Computed values

| Compound | Symmetry | System | Method | Remark | Result | measured |
|---|---|---|---|---|---|---|
| tetragonal ordered In0.25Ga0.25Al0.5N | No. 111 | neutral In_Al center, 32-atom supercell | PBEsol | - | calculated maximum gap around the Fermi energy 1.657 eV; calculated ε(lowest unoccupied) − ε(highest occupied) 1.657 eV | - |
| hcp Zn | P63/mmc | (0001) surface, 9.8 Å film | PBE | - | density of states within about 0.2 eV of the Fermi energy 0.212 states/eV per atom | - |
| α-quartz GeO2 (0001) surface | - | film thickness 5.7 Å | PBE | - | calculated minimum direct energy gap 2.187 eV | bulk GeO2 (hexagonal, quartz type, P3121): band gap = 6.6 eV |
| orthorhombic Sc2GaN3 | No. 71 | O_N center (site 1 of 2), 1 out of 15 | PW91 | doubtful: it includes the strain energy of another functional's geometry | substitutional energy -2.29 eV | - |
| rock-salt BaSe (110) surface | - | film thickness 18.9 Å | r2SCAN | doubtful: it includes the strain energy of another functional's geometry | E_surf 0.68 J/m2 | - |
| Sc2TiSiO7 | Cm | (010) surface, 8.7 Å film | PW91 | doubtful: it includes the strain energy of another functional's geometry | E_surf 1.27 J/m2 | - |
| Al4Se3S | P3m1 | Si substituting for Al (site 2 of 4), 1 in 16 | PBE0 | - | calculated ε(lowest unoccupied) − ε(highest occupied) 0.000 eV | - |
| tetragonal IrCo2Pt (100) surface | No. 119 | film thickness 7.3 Å | PBE | - | magnetic moment per atom 1.07 μB per atom | - |
| c-BAs | - | - | PBE | - | electron effective mass m* 0.30 m_0 | - |
| tetragonal BaPd2PAs | No. 123 | neutral V_P center, 30-atom supercell | PBEsol | doubtful | density of states within about 0.4 eV of the Fermi energy 0.478 states/eV per atom | - |
| trigonal BaSr2Ti3O9 | No. 164 | - | PBE | - | VRH shear modulus G 107.1 GPa; modulus of elasticity (Hill average) 264.7 GPa; C11 313.7 GPa; C12 95.94 GPa; C13 91.91 GPa; C33 316.0 GPa | - |
| rhombohedral ordered Mg0.5Hg0.5S | No. 160 | - | LDA | - | lattice parameter a 4.063 Å; c lattice constant 19.58 Å; crystal density 5.144 g/cm3; mean distance to the closest neighbouring atom 2.452 Å; minimum nearest-neighbour distance 2.426 Å | - |
| monoclinic InPb | No. 12 | - | SevenNet-0 (machine-learned potential) | - | mean atomic volume 30.1 Å3/atom | - |
| hexagonal Ag3As | No. 194 | neutral Ag_i center, Ag-rich environment, 24 atoms per supercell | PBE | - | E_f 1.23 eV | - |
| trigonal MoSeTe | No. 164 | two-dimensional (2D) nanosheet, 3-layer slab | rev-vdW-DF2 | doubtful | EA 4.62 eV | - |
| orthorhombic FeGeSi (010) surface | No. 46 | film thickness 11.4 Å | PBEsol | - | magnetic moment per atom 0.30 μB per atom | - |
| trigonal ordered W0.5Mo0.5S0.5Se1.5 | No. 156 | neutral W_Se center (site 2 of 3), 24-atom host supercell, chemical potentials taken from the elemental phases | PBE | doubtful: it includes the strain energy of another functional's geometry | E_f 5.75 eV | - |
| hexagonal Zr6NiTe2 | No. 189 | Hf_Zr center (14-fold site), x_Hf = 5.56% | AM05 | - | density of states within about 0.4 eV of the Fermi energy 0.690 states/eV per atom | - |
| D023 ZrAl3 | No. 139 | neutral V_Al center (site 2 of 3), 40-atom supercell | r2SCAN | - | density of states within about 0.4 eV of the Fermi energy 0.295 states/eV per atom | - |
| rhombohedral W2Mo5 | No. 166 | - | PBEsol | - | density of states within about 0.2 eV of the Fermi energy 0.556 states/eV per atom | - |
| monoclinic HfSn4S10 | No. 12 | two-dimensional (2D) nanosheet, 2-layer slab | PBE+D3(BJ) | doubtful: the k-mesh, or the interpolation on it, may be too coarse | energy of cleavage 0.58 J/m2 | - |
| orthorhombic Ta2O5 (100) surface | No. 65 | film thickness 7.7 Å | PBE | - | mean distance to the closest neighbouring atom 1.904 Å; height difference between the highest and lowest nuclei in the film 6.351 Å; minimum nearest-neighbour distance 1.852 Å | - |
| InGa2PAs2 | Imm2 | (100) surface, 4.1 Å film | PET-OMAD-S (machine-learned potential) | - | E_surf 0.56 J/m2 | - |
| rhombohedral ordered Ga0.4Al0.6As (11-20) surface | No. 160 | film thickness 8.1 Å | LAK | - | calculated band gap 1.61 eV | - |